compound, symmetry, case, theory, result, measured
gallium aluminum phosphide GaAlP₂, Pmc2₁, "magnesium substituting for aluminum (MgAl), 1 out of 8", GGA-PBE, lattice constant a 3.885 Å; lattice constant b 6.750 Å; lattice constant c 6.429 Å; mean distance from the doped site to its 4 nearest neighbours 2.498 Å; change in volume per atom 1.011 %, -
P-AuBr, -, "atomically thin sheet, 4-layer", PBE+D3, computed band gap 1.69 eV, -
Si2GeSn, P3m1, "(11-20) surface, 8.2 Å film, hydrogen-capped", GGA-PBEsol, electron affinity 3.42 eV, -
(101̄0) wurtzite GaN surface, P6₃mc, 5.6-Å-thick slab, HSE06@PBE, computed smallest direct gap 3.062 eV, bulk GaN (P63mc): band gap 3.39 eV (300 K)